ordered Hg0.25Zn0.75Se (P3m1, No. 156) / PET-OMAD-S (machine-learned potential) / Hill shear modulus: 22.66 GPa / modulus of elasticity (Hill average): 60.05 GPa / stiffness matrix element C11: 85.43 GPa / stiffness matrix element C12: 43.73 GPa / stiffness matrix element C13: 36.25 GPa / stiffness matrix element C33: 113.9 GPa
SrHN (Cmcm, No. 63), (1 0 0) surface plane, 12.9 Å slab / HSE / electron affinity χ: 1.08 eV